Simulation summary

Q: What does optB86b-vdW give for SrCuSn2Si (I4mm)?
A: The formation energy from the elements is -0.32 eV atom⁻¹.

Q: What does DD-RSH-CAM give for RbCsTeF₆ (P3) (biaxially strained by -1% in the (0001) plane)?
A: The computed band-gap energy is 8.96 eV.

Task: estimate the SevenNet-l3i5 (machine-learned potential) result for ilmenite-type zinc metasilicate (R3̄).
Answer: formation energy from the elements -2.12 eV atom⁻¹
As measured, ZnSiO3 (phase not stated) has a formation enthalpy of -294.6 kcal/mol (298 K).

Q: What does r2SCAN+rVV10 give for TiMgN₂ (I4₁/amd) (remark: doubtful: it includes the strain energy of another functional's geometry)?
A: The formation energy from the elements is -1.65 eV atom⁻¹.

Task: estimate the PBEsol result for W2SiGe (Pmmm) (on the lattice of Ti2SiGe) (remark: without LO-TO splitting).
Answer: highest phonon wavenumber at q = 0 (without LO–TO splitting) 296 cm-1

Q: What does PBE0 give for Hf2SnSe6 (P-3m1)?
A: The computed lowest direct band-gap energy E_dir is 2.450 eV.

Q: What does LDA give for SrPtSO6 (P312)?
A: The computed band-gap energy is 2.22 eV.

Q: What does PET-OMat-S (machine-learned potential) give for Ta4NiIr7 (C2/m)?
A: The atomic volume is 15.3 A^3/atom.

Task: estimate the rigid-ion Morse (force field) result for TiMg₆O₈ (Fm3̄m) (uniaxial strain ε = -0.75% along [001]).
Answer: atomic volume 10.3 A^3/atom

Task: estimate the r²SCAN result for ZnNiPdLa (R3m) (remark: without LO-TO splitting).
Answer: highest phonon wavenumber at q = 0 (without LO–TO splitting) 220 cm-1

Task: estimate the HSE06+D3 result for CuCN (copper cyanide) (P6mm) (fixed AuCN cell).
Answer: average nearest-neighbor distance ⟨d_NN⟩ 1.427 Å and average distance from the Cu site to its 2 nearest neighbors 1.952 Å

Task: estimate the r2SCAN+D3(BJ)-ATM result for Zn₂BeMgSe₄ (P3m1).
Answer: static relative permittivity 8.4

Task: estimate the r2SCAN+rVV10 result for Zn₂Hg₃S₄Te (R3m) (remark: doubtful: it includes the strain energy of another functional's geometry).
Answer: formation energy from the elements -0.45 eV atom⁻¹

Q: What does optB88-vdW give for PdBaAs₂ (Cmcm)?
A: The formation energy from the elements is -0.81 eV atom⁻¹.

Task: estimate the PBEsol+DMFT result for CrWV₄ (P4/mmm).
Answer: largest lasting magnetic moment of any d shell in the paramagnetic regime 0.321 Bohr magnetons, largest instantaneous d-shell magnetic moment 1.996 Bohr magnetons and quasiparticle mass enhancement 1.258

Task: estimate the vdW-DF3-opt1 result for Al₃Ga₂AgMg₃ (P6̄2m).
Answer: near-Fermi-level density of states (DOS, window half-width ≈ 0.2 eV) 0.339 states/eV per atom

Task: estimate the r²SCAN result for BaPtGa (P63/mmc) (on the lattice of SrPtGa).
Answer: near-Fermi-level density of states (DOS, window half-width ≈ 0.2 eV) 0.593 states/eV per atom, intraband plasma frequency ω_p (isotropic average) 4.760 eV, in-plane Drude plasma frequency 5.159 eV, ħω_p,c 3.839 eV, orientation-averaged ρλ product 14.28 10⁻¹⁶ Ω m² and product of resistivity and electron mean free path in the ab plane 13.25 10⁻¹⁶ Ω m²

Task: estimate the r²SCAN result for Al₃GaInSb₅ (R3m).
Answer: average electron effective mass 0.07 m₀

Task: estimate the mTASK result for AlFeRe₂ (Pmmm).
Answer: near-Fermi-level density of states (DOS, window half-width ≈ 0.4 eV) 0.593 states/eV per atom, spin polarization ratio near the Fermi energy -23.76 % and maximum site-projected spin moment 2.797 Bohr magnetons

Task: estimate the HSE06 result for SnInAu₂Sb₂ (R3m).
Answer: computed band-gap energy 0.00 eV

Task: estimate the LDA result for Pd₁₀VTa (C2/m).
Answer: net magnetization 0.10 μ_B/atom

Q: What does r²SCAN give for ordered AlP₀.₅Sb₀.₅ (R3m) (1 GPa)?
A: The ΔV/V is -1.410 %.

Task: estimate the LDA result for PdTi₂N (R3̄m).
Answer: formation energy from the elements -1.40 eV atom⁻¹

Task: estimate the PBEsol result for Sb₃Se₂ (R3̄m) (biaxially strained by -2.4% in the (0001) plane) (remark: without LO-TO splitting).
Answer: highest phonon wavenumber at q = 0 (without LO–TO splitting) 182 cm-1

Task: estimate the r²SCAN result for GaV (Cmcm).
Answer: unit-cell edge length a 2.693 Å, b-axis lattice constant 10.04 Å, lattice constant c 4.116 Å, mass density 7.200 g/cm^3, average nearest-neighbor distance ⟨d_NN⟩ 2.528 Å and minimum first-shell distance around V 2.528 Å

Task: estimate the PBEsol result for Ba2LaTaO6 (R-3) (-1% biaxial strain in the (0001) plane).
Answer: atomic volume 15.7 A^3/atom

Q: What does MACE-MPA-0 (machine-learned potential) give for Zn₃Ni₂IrZr₃ (P6̄2m)?
A: The G_H is 45.32 GPa, the isotropic Young's modulus in the Voigt–Reuss–Hill (VRH) scheme is 122.4 GPa, the elastic stiffness coefficient c11 is 198.9 GPa, the elastic stiffness coefficient c12 is 98.98 GPa, the elastic stiffness coefficient c13 is 121.0 GPa and the elastic stiffness coefficient c33 is 152.6 GPa.

Q: What does HSE06 give for ZnGeAs₂ (zinc germanium diarsenide) (R3m) (fixed ZnSnAs₂ cell)?
A: The near-Fermi-level density of states (DOS, window half-width ≈ 0.2 eV) is 0.077 states/eV per atom.

Task: estimate the PBEsol result for FeVO4 (F222).
Answer: formation energy from the elements -1.84 eV atom⁻¹
In experiments on FeVO4 (P-1), the formation enthalpy is -277.72 kcal/mol (298 K).

Q: What does DSH give for HgKCsTe (F4̄3m)?
A: The computed band-gap energy is 2.88 eV.

Q: What does MS-PBEl give for LaPb₂S₃ (P3̄m1)?
A: The near-Fermi-level density of states (DOS, window half-width ≈ 0.2 eV) is 0.530 states/eV per atom.

Task: estimate the SOGGA result for Zn₃CuMgO₅ (Imm2).
Answer: net magnetization 0.10 μ_B/atom